DFT-PBEsol predicts that Zn₂Cd₄Ca (I4/mmm) has a cell volume per atom of 20.1 Å³/atom.

hybrid DFT (HSE06) predicts that Zn₃CuTe₄ (P4̄3m) (under biaxial strain of -2% in the (110) plane) (remark: doubtful: the k-mesh, or the interpolation on it, may be too coarse) has a DOS within ~0.2 eV of EF of 0.384 states/eV per atom.